Computed values

With optB88-vdW//rev-vdW-DF2, we obtain for CH2C(OH)CHCO(ads) → CH2C(O)CHCO(ads) + H(ads) on the Ru(0001) surface (remark: not checked against measurements) a ΔEr (each adsorbed species calculated separately) of -0.54 eV.
With r2SCAN+rVV10, we obtain for the reaction MoO2Cl2 → MoO2Cl* + Cl* at a full inhibitor layer of acetic acid (bound by AcOH → C2H3O2* + ½ H2; 7.4 per nm²) on clean W(110) surface (1.48 nm² cell) (remark: not checked against measurements; the inhibitors move aside, over an unknown barrier) a reaction energy from the separated reactants to the adsorbed products of 0.35 eV.
Calculations on the step HBr* + O* → OH* + Br* on the (110) facet of Mo with RPBE//rev-vdW-DF2 (remark: not checked against measurements) yield a ΔEr (each adsorbed species calculated separately) of -1.38 eV.
Calculations on the reaction BuNH2 → C4H10N* + H* (by N-H scission, opening one of the surface's Si-O bonds; BuNH2 = butylamine) on methylated amorphous SiO2 (a model of SiOCH), with 2.8 Si-CH3 and 1.4 OH per nm² (1.45 nm² cell) with ωB97M-V//r2SCAN+rVV10 (remark: not checked against measurements; one patch of a glass that a learned potential made; the slab may have a lower form) yield a reaction energy from the separated reactants to the adsorbed products of -0.51 eV.
With HSE06-D3(BJ)//r2SCAN+rVV10, we obtain for the reaction O-H* + O-Mg(C5H5)* → (O)2Mg* + CpH (later ligand exchange; following O-H* + MgCp2 → O-Mg(C5H5)* + CpH; the grafted Mg is bonded to one O and two OH of the surface) on hydroxylated α-Al2O3(0001), with 15.3 bridging OH per nm² (1.37 nm² cell) (remark: not checked against measurements) a reaction energy ΔEr to the isolated products of 1.65 eV, a ΔE_rxn (adsorbed products, before desorption) of 0.74 eV and an energy of desorption of the gaseous product of 0.91 eV.
With RPBE//rev-vdW-DF2, we obtain for the conversion of adsorbed MoI4 and adsorbed SiI3 into adsorbed MoI3 and adsorbed SiI4 on Si-terminated tetragonal MoSi2(112) (remark: this method puts whole depositions too far uphill; an adsorbate has partly split) a ΔEr (each adsorbed species calculated separately) of -1.54 eV.
Calculations on the reaction Ga (adatom) + In (top layer) → Ga (top layer) + In (adatom) (an adatom's exchange into the top layer) on bare InAs(110) surface (1.57 nm² cell) with RPBE//r2SCAN+rVV10 (remark: not checked against measurements) yield an energy change of the reaction of -0.38 eV.
With r2SCAN+rVV10, we obtain for the reaction SiH3* → SiH2* + H* (decomposition of an adsorbed fragment; the group's H moves to a surface C atom that is bonded to its site) at two bonded surface atoms (Si-SiH3 and bare C) on otherwise H-covered 4H-SiC(11-20) (1.07 nm² cell) (remark: not checked against measurements) an energy change of the reaction of -0.56 eV.